Simulation summary

r2SCAN+rVV10//rev-vdW-DF2 predicts that the reaction hfac* + HI* → Hhfac* + I* on Ir(111) (Hhfac: hexafluoroacetylacetone (enol), hfac: hexafluoroacetylacetonate) (remark: not checked against measurements) has a ΔE_rxn (species adsorbed separately) of -1.98 eV.
transition-state theory on PBE0-D3(BJ) predicts that the gas-phase reaction SiH3(OCH2CF3) → SiH2 + CF3CH2OH (remark: not checked against measurements; the saddle lies below the separated products) has a log10(k∞/s⁻¹) at 200 °C of -21.0, a log10(k∞/s⁻¹) at 300 °C of -14.9 and a log10(k∞/s⁻¹) at 400 °C of -10.7.
r2SCAN gives interstitial lanthanum (La(i)) diffusion in CuAu-I ordered In0.5Ga0.5As (space group P-4m2) (an ordered alloy, path: the lowest for long-range travel within one plane, charge +3) (remark: a rival form or path lies close; not checked against measurements) a migration volume (positive if pressure raises the barrier) of 1.4 Å3, a biaxial strain sensitivity of the activation energy for migration, (001) plane, tension positive of 3 meV/%, a minimum strain derivative of the migration barrier over orientations, for tensile strain under uniaxial stress along [100] of the tetragonal cell of -32 meV/% and a maximum strain derivative of the migration barrier over orientations, for tensile strain under uniaxial stress along [100] of the tetragonal cell of 35 meV/%.
B3LYP-D4/C-PCM with no outer waters gives the aqueous [MoOF5(OH)]²⁻ ion (pentagonal bipyramidal, singlet) a max. harmonic vib. freq. of 3755 cm^-1.